At the r2SCAN level, Sr2YPt4Ga3 [P-4m2] shows an electric field gradient Vzz at Sr of 2.62 ×10²¹ V/m², a ηQ(Sr) of 0.25, a modulus of the strontium nuclear quadrupole coupling e²Qq/h of 19.3 MHz, a highest zero-field quadrupole resonance frequency of the Sr nuclei of 3.20 MHz, an electric field gradient Vzz at Y of 6.08 ×10²¹ V/m² and a ηQ(Y) of 0.00.

At the r2SCAN level, Ga3Cr4Sc2C3 [No. 15] shows an electric field gradient Vzz at Sc of -1.09 ×10²¹ V/m², a ηQ(Sc) of 0.77, a modulus of the scandium nuclear quadrupole coupling e²Qq/h of 5.81 MHz and a highest zero-field quadrupole resonance frequency of the Sc nuclei of 1.17 MHz.

At the r2SCAN level, Ba2YbSbO6 [Fm-3m] shows an electric field gradient Vzz at Ba of -0.098 ×10²¹ V/m², a ηQ(Ba) of 0.00, a modulus of the barium nuclear quadrupole coupling e²Qq/h of 0.562 MHz, a highest zero-field quadrupole resonance frequency of the Ba nuclei of 0.281 MHz, an electric field gradient Vzz at Sb of -0.087 ×10²¹ V/m² and a ηQ(Sb) of 0.00.

According to r2SCAN, Al9Zn2Y3 [No. 71] has an electric field gradient Vzz at Zn of 1.15 ×10²¹ V/m², a ηQ(Zn) of 0.29, a modulus of the zinc nuclear quadrupole coupling e²Qq/h of 3.39 MHz and a highest zero-field quadrupole resonance frequency of the Zn nuclei of 1.00 MHz.

At the r²SCAN+rVV10 level, VCuRb2S4 [No. 70] shows an electric field gradient Vzz at S of -3.39 ×10²¹ V/m², a ηQ(S) of 0.92, a modulus of the sulfur nuclear quadrupole coupling e²Qq/h of 5.69 MHz and a highest zero-field quadrupole resonance frequency of the S nuclei of 3.22 MHz.

According to r²SCAN+rVV10, Tl4Pu3TiS8 [R-3m] has an electric field gradient Vzz at Ti of -6.94 ×10²¹ V/m², a ηQ(Ti) of 0.00, a modulus of the titanium nuclear quadrupole coupling e²Qq/h of 41.5 MHz and a highest zero-field quadrupole resonance frequency of the Ti nuclei of 8.88 MHz.

At the r2SCAN level, Al4Ga3InCa2 [No. 115] shows an electric field gradient Vzz at Ca of 0.82 ×10²¹ V/m², a ηQ(Ca) of 0.10, a modulus of the calcium nuclear quadrupole coupling e²Qq/h of 0.807 MHz, a highest zero-field quadrupole resonance frequency of the Ca nuclei of 0.173 MHz, an electric field gradient Vzz at In of -9.60 ×10²¹ V/m² and a ηQ(In) of 0.00.

At the r2SCAN level, Sn4Pd3RhBa2 [No. 115] shows an electric field gradient Vzz at Ba of -0.28 ×10²¹ V/m², a ηQ(Ba) of 0.45, a modulus of the barium nuclear quadrupole coupling e²Qq/h of 1.58 MHz, a highest zero-field quadrupole resonance frequency of the Ba nuclei of 0.817 MHz, an electric field gradient Vzz at Rh of 2.04 ×10²¹ V/m² and a ηQ(Rh) of 0.00.